K<sub>2</sub>ZnCdAs<sub>2</sub> (space group P-4m2)
functional: PET-OMat-S (machine-learned potential)
elastic constant C<sub>44</sub>: 9.97 GPa
Poisson's ratio (Voigt–Reuss–Hill average): 0.268
v<sub>L</sub> (polycrystal): 3.163 km/s
shear sound speed (polycrystalline): 1.781 km/s
Θ<sub>D</sub> (elastic): 196.5 K

HfWO<sub>4</sub> (space group P-42<sub>1</sub>m)
functional: DFT-PBEsol
near-Fermi-level density of states (DOS, window half-width ≈ 0.4 eV): 0.381 states/eV per atom